Calculated properties

formula; space group; case; method; remark; result
amorphous oxide with a metal composition of In:Ga:Zn = 1:3:6; -; "Zn atom (neighbours O at 1.89, 1.95, 1.97 and 2.00 Å; nearest metal Ga at 3.10 Å; 3.9 Å from the defect) at an O vacancy holding one H (charge 0; as H on metal; the missing O was bonded to 4 Zn; nearest metals Zn at 1.8 Å, Zn at 2.2 Å, Zn at 2.8 Å, Zn at 2.9 Å and In at 3.4 Å)"; LAK on r²SCAN geometries; "a learned potential made the glass; it may ionize in a larger cell; this form is never the stable one in HSE06"; "atomic s spin population ρs in the PAW sphere 0.003 electrons; p contribution to the atom's net spin in its projector augmented-wave (PAW) sphere 0.003 electrons; d contribution to the atomic spin moment inside the PAW sphere 0.001 electrons"
bare Rh(111); -; band of the antisymmetric C-H stretch of CH3 bonded to Al and Rh (2 modes per cell) at the reacting site before the step Cl* + AlMe2* → AlMe2Cl (earlier: AlMe2Cl monomer dissociates at its bond to Cl), 1.0 nm² cell; rev-vdW-DF2; such values missed their lab check in r2SCAN+rVV10; intensity-weighted ⟨ν̃_harm⟩ 2934 1/cm
Q³ α-cristobalite SiO₂(101) surface (4.9 SiOH nm⁻²); -; "band of the O-H stretch of weakly hydrogen-bonded OH bonded to Si (the lower in wavenumber of 2 such; one mode per cell) at the reacting site before the step O-H* + Hf(NEtMe)4 → O-Hf(NEtMe)3* + HNEtMe, 1.6 nm² surface cell"; r²SCAN+rVV10; not checked against measurements; integrated IR absorption intensity per cell, polarised along the surface normal 18 km/mol
hydroxylated monoclinic HfO2(-111), with 2.3 terminal OH and 2.3 bridging OH per nm²; -; "band of the Ru-C stretch of CH bonded to two C and Ru (mixed with the antisymmetric Hf-O stretch of O bonded to three Hf and Ru; symmetric Hf-O stretch of O bonded to two Hf and Ru; one mode per cell) at the reacting site after the step O-H* + RuCp2 → O-Ru(C5H5)* + CpH, 1.3 nm² cell"; rev-vdW-DF2; "such values missed their lab check in r2SCAN+rVV10; the product may have lower forms; less sure, as it couples to atoms that were held"; vibrational frequency in the harmonic approximation 436 1/cm
TaN; P6̄m2, hexagonal; Na_Ta; RPBE on r²SCAN geometries; "not checked against measurements; a structure wasn't relaxed in its final electronic state"; dissolution energy of Na with elemental bulk Na and Ta as reference states 3.62 eV
HfSiO₄; I4₁/amd, tetragonal; Al_Si-Ti_Hf complex, charge 0, spin 1/2, about Cs symmetry, nucleus: Si with 4 O at 1.63 Å, 3.19 Å from the atom with the most spin; DD-PBE0 on HSE06 geometries; -; ∫(ρ↑ − ρ↓) dV over the atom's Voronoi cell -0.001 electrons
the reaction HfCpCl* → Hf(Cp)* + Cl* on Si-terminated HfSi(210) (axes b < c < a); -; -; harmonic transition-state theory on optB88-vdW//rev-vdW-DF2; "the same calculation in rev-vdW-DF2 missed its lab check on barriers; a lower minimum than the products' lies just after the saddle"; log10 of the site-normalized backward rate constant in s⁻¹ at unit coverages, 300 °C 9.9
bare Ni(111); -; ordered monolayer of the carboxylic acid C5H10O2 (R-COOH → RCOO* + ½ H2, R = butyl); rev-vdW-DF2; "not checked against measurements; a small difference, which magnifies errors"; "reaction energy per additional molecule as coverage goes from 3.85 to 4.81 nm⁻² (negative if favourable) -1.2 eV; reaction energy per additional molecule as coverage goes from 4.81 to 5.50 nm⁻² (negative if favourable) -0.5 eV"
amorphous oxide with a metal composition of In:Ga:Zn = 5:1:6; -; "O atom (of a hydroxyl; neighbours Zn at 2.06 Å (which has 4 O), Zn at 2.31 Å (5 O), In at 2.42 Å (6 O); H at 0.971 Å; 0.97 Å from the defect) at an O vacancy holding two H (charge +2; as one H on metal and a hydroxyl; the missing O was bonded to 4 Zn; nearest metals Zn at 1.9 Å, Zn at 1.9 Å, Zn at 2.0 Å, Zn at 2.0 Å and Ga at 3.6 Å)"; r²SCAN; "not checked against measurements; a learned potential made the glass; without the cell's charged background, about 0.2 eV higher per unit of positive charge; with the core hole its sign may differ"; "O 1s BE shift (initial state only) vs. mean O BE of the defect-free film 0.77 eV; ΔEB(O 1s, initial state) with respect to the same site in the defect-free cell 1.39 eV"
decomposition of chemisorbed or physisorbed HCO to surface-bound CO and H on Si/Ti-terminated Ti₅Si₃(0001); -; -; r²SCAN+rVV10//rev-vdW-DF2; "the same calculation in rev-vdW-DF2 missed its lab check; run without spin, with rev-vdW-DF2's change with spin added; the program warned about an electronic state"; activation energy (Ea) relative to the adsorbed reactant state 1.14 eV
F_N in an amorphous HfO₂/amorphous SiO₂ stack between TiN(001) electrodes with 1.7 excess O per nm²; -; in the electrode's outer plane at interface 1 (with the amorphous HfO2), at a site bonded to 5 Ti, 8.6×10¹³ per cm²; PBEsol; one site in one model; QTAIM atomic charge of F -0.84 e
product complex of the gas-phase ligand exchange Ru(CH3)Cp(CO)2 + AlCl3 → RuCpCl(CO)2 + Al(CH3)Cl2; -; 2S+1 = 1; PBE0-D3(BJ)//ωB97X-D3(BJ); not checked against measurements; H_rel (298 K, separated reactants as zero) -69.1 kJ mol⁻¹
[Cu(C₂H₈N₂)₃]2+ in water; -; "octahedral, doublet, ligand bound by 6 amine N; ligand, in any protonation state: ethylenediamine"; ωB97M-V/SMD//B3LYP-D4 with no outer waters; -; "smallest Wiberg bond order of the Cu–N(amine) bonds to the ligand 0.07; greatest Cu–amino N bond order (Wiberg) to the ligand 0.21"
zinc blende ZnS with Ca on 16.7% of the cation sites; -; stress-free, one quasi-random Zn40Ca8S48 cell; HSE06 on r²SCAN+rVV10 geometries; this method missed its lab check; calculated band gap Eg (counting any defect levels) 3.4 eV
La,Nb-codoped polar orthorhombic HfO₂ (Pca2₁) with 6.25% La and 6.25% Nb on the cation sites; -; epitaxial constraint: polar phase (001), biaxial strain +2%, orientation of lowest energy for this phase, 1 SQS, Hf₂₈La₂Nb₂O₆₄; r²SCAN+rVV10; -; "effective coordination number around O 3.2; d_mean(O), bond length 2.135 Å"
formation of Y(SiClF₂)Cl₂ from YCl₃ and SiF₂ via gas-phase insertion; -; -; transition-state theory with Eckart tunneling on PBE0-D3(BJ)//ωB97X-D3(BJ); "the same calculation in ωB97M-V missed its lab check on rates; overstated, as the saddle lies below the reactants; may be far slower at low pressure"; "common logarithm of the high-pressure limiting rate coefficient in cm³ molecule⁻¹ s⁻¹ at 100 °C -10.6; common logarithm of the high-pressure limiting rate coefficient in cm³ molecule⁻¹ s⁻¹ at 200 °C -11.4; common logarithm of the high-pressure limiting rate coefficient in cm³ molecule⁻¹ s⁻¹ at 300 °C -11.9; common logarithm of the high-pressure limiting rate coefficient in cm³ molecule⁻¹ s⁻¹ at 400 °C -12.2"
a single Au adatom on Cu(111) under 3% of biaxial tension; -; -; RPBE; the same calculation in r2SCAN+rVV10 missed its lab check on metal adatoms; energy change on adsorbing an isolated atom on the surface (negative if bound) -2.464 eV
amorphous oxide with a metal composition of In:Ga:Zn = 1:1:2; -; "In atom (bonded to 6 O; to 5 O without the defect; 3.75 Å from the defect) at interstitial H (charge -1; as H on metal; nearest metals Zn at 1.6 Å, Ga at 1.8 Å, Zn at 2.9 Å, Ga at 3.0 Å and Ga at 3.3 Å)"; HSE06 on r²SCAN geometries; "such values missed their lab check, which had only other elements; a learned potential made the glass; usually not the lowest form at this charge; includes a lasting rearrangement of the glass"; indium-115 quadrupolar coupling C_Q 114 MHz
amorphous oxide with a metal composition of In:Ga:Zn = 4:1:1; -; "In atom (with a share of the trapped electrons; neighbours O at 2.09, 2.11 and 2.15 Å; nearest metal In at 2.85 Å; 3.78 Å from the defect) at interstitial H (charge -1; as a hydroxyl; nearest metals Ga at 2.4 Å, In at 2.7 Å, In at 2.7 Å, In at 2.9 Å and In at 3.1 Å)"; HSE06 on r²SCAN geometries; "such values missed their lab check, which had only other elements; a learned potential made the glass; metals trap two of the electrons, and in HSE06 such forms are almost never as stable as charge +1; includes a lasting rearrangement of the glass; the sign means little, as η is near 1"; "indium-115 quadrupolar coupling C_Q -209 MHz; quadrupole asymmetry parameter η 0.90"
4H-SiC; -; Fe_Si, hexagonal Si site, spin moment 4 μB in charge state 0 and 5 μB in charge state -1; DD-r²SCAN; such values missed their lab check; "Franck–Condon energy EFC in final charge state 0, from the ground-state geometry of initial charge state -1 0.28 eV; dimensionless Huang–Rhys coupling constant S for the defect relaxing in charge state 0 from its charge -1 geometry 3.7; 1D effective phonon energy ħΩ, charge 0, 0/-1 CCD 64 meV; Franck–Condon energy EFC in final charge state -1, from the ground-state geometry of initial charge state 0 0.30 eV; dimensionless Huang–Rhys coupling constant S for the defect relaxing in charge state -1 from its charge 0 geometry 3.8; 1D effective phonon energy ħΩ, charge -1, 0/-1 CCD 68 meV"
single Ca atom on a pristine 2D GaS sheet, one monolayer thick and freestanding; -; activated state for permeation through the membrane; r²SCAN+rVV10; -; energy required to deform the sheet 3.77 eV
alpha-Al2O3; R-3c; Mg on Al's site next to Y on Al's site, charge +1, spin 1, about C1 symmetry, nucleus: O with 3 Al at 1.88 to 2.13 Å, with the most spin; r²SCAN on HSE06 geometries; in a test radical the isotropic part was over 25% off the all-electron value; "¹⁷O isotropic hyperfine coupling constant -42.3 MHz; axial component of the ¹⁷O hyperfine tensor, (A∥ − A_iso)/2 -50.0 MHz"
monoclinic ZrO2; P21/c; Al on Zr's site next to Ga on Zr's site, charge -2; r²SCAN; such values missed their lab check; "initial-state O 1s core-level binding energy shift relative to the pristine crystal for an atom 2.9 Å from the defect center (higher value of 2 inequivalent site types at that distance) -0.40 eV; defect-induced change in the 1s binding energy of one oxygen atom 3.0 Å from the center of the defect (initial-state model, relative to the perfect crystal) -0.57 eV; defect-induced change in the 1s binding energy of one oxygen atom 3.4 Å from the center of the defect (initial-state model, relative to the perfect crystal) -1.02 eV; initial-state ΔEB(O 1s), defective minus perfect crystal, for a single atom 3.8 Å from the defect centre (lower signed value of 2 site types there) -0.63 eV; initial-state O 1s core-level binding energy shift relative to the pristine crystal for an atom 3.8 Å from the defect center (higher value of 2 inequivalent site types at that distance) -0.48 eV; defect-induced change in the 1s binding energy of one oxygen atom 3.9 Å from the center of the defect (initial-state model, relative to the perfect crystal) -0.31 eV"
beta-Ga₂O₃; -; Ti_Ga-Vac_O complex, mean bond lengths 2.00 Å to the 6 O neighbours of the Ga site and 2.01 Å to the 4 Ga neighbours of the O site, net magnetization 1 μB at charge +2 and 0 μB at charge +1, metastable configuration of charge +1; r²SCAN; "one charge is never the lowest (negative U); it has rearranged away from the named sites; the pair isn't bound at some charges; one vibration describes it poorly; from an extrapolated curve; such barriers missed their lab check, and real ones can be far lower"; classical activation energy for electron capture at charge +2, from the CC diagram 0.44 eV
reaction AlH3(N(CH3)3)* → AlH2(N(CH3)3)* + H* on Al/Ir-terminated IrAl(110) precovered with 2.9 PF3 per nm²; -; supercell area of 1.02 nm²; harmonic transition-state theory on optB88-vdW//rev-vdW-DF2; "the same calculation in rev-vdW-DF2 missed its lab check on clean surfaces' barriers; a bond is so stretched that an adsorbate may be little more than its pieces; it may split as it lands; may be too fast, as any rise to the separated fragments isn't counted"; "lg(k_fwd/s⁻¹) at 200 °C 10.7; lg(k_fwd/s⁻¹) at 300 °C 11.1; lg(k_fwd/s⁻¹) at 400 °C 11.4"
Zn_Hf near the a-HfO₂/a-InGa₃Zn₂O₈ interface; -; a-HfO₂ side, 1.0 Å from interface 1, site with 5 O nearest neighbors; HSE06; one site in one model; "net spin moment, q = +1 1 Bohr magnetons; nearest-neighbour distance of the Zn atom (Zn–O), q = +1 1.931 Å; IAO charge of the Zn atom, charge state +1 1.53 e; Hirshfeld spin moment of the O atom carrying the most spin, charge state +1 0.51 Bohr magnetons"
cubic BN; -; Au_B; r²SCAN with HSE06 band edges; "spin-orbit coupling matters here, and is left out; less sure for a partly filled d or f shell; a charge may not be stable; an unsure finite-size correction; the host's gap may be too narrow"; "trap level Et − Ev (+2/+1) 0.25 eV; trap depth Ec − Et (+2/+1) 5.54 eV"
B-doped Σ5 (310)[001] symmetric tilt grain boundary in bcc W; -; interstitial solute, 1.26×10¹⁴ atoms/cm²; LAK + Landauer transport; "the same calculation in r2SCAN missed its lab check on pure metals' clean boundaries; may not be converged"; "solute-induced increase in specific grain boundary resistance -0.010 fΩ m²; RA product 1.27 fΩ m²; mean electron reflection probability 49.3 %; Landauer G/A 0.3875 ×10¹⁵ S/m²"
In₂O₃ in the amorphous phase; -; "O atom (bonded to 4 In; 2.59 Å from the defect) at an O vacancy holding two H (charge 0; as two H on metals; the missing O was bonded to 4 In; nearest metals In at 2.1 Å, In at 2.2 Å, In at 2.4 Å, In at 2.9 Å and In at 3.9 Å)"; HSE06 on r²SCAN geometries; "such values missed their lab check; a learned potential made the glass"; ¹⁷O NMR quadrupolar coupling parameter C_Q 2.72 MHz
PdSi; Pnma, orthorhombic; freestanding (001) thin film (t = 1.23 nm), slab of 16 atomic layers cleaved to leave Si 0.73 Å above the underlying Pd plane on each face; PBEsol on rescaled r²SCAN geometries; this method missed its lab check on elements' work functions; electron work function 4.62 eV
clean TiN(100); -; "W atom (in Cl4W; bonded to 4 Cl, and to N of the surface) of the adsorbed product of the step WCl5 → WCl4* + Cl*, adsorption density 0.86 nm⁻²"; r²SCAN on r²SCAN+rVV10 geometries; "may be in another magnetic state; the product may have lower forms"; "Q_Bader of W (ground state) 1.50 e; QTAIM charge of W in the presence of the core hole, including the hole's charge 1.10 e; increase in the adsorbate's Bader electron population with the core hole (an overestimate of the charge transfer) 1.24"
orthorhombic Sb₂S₃; -; Cd_Sb, substitutional on Wyckoff letter c (multiplicity 4), sulfur coordination number 6, mean neighbour distance 2.84 Å; DD-RSH-CAM; this method missed its lab check; "trap level Et − Ev (+1/−1) 0.50 eV; trap depth Ec − Et (+1/−1) 1.31 eV"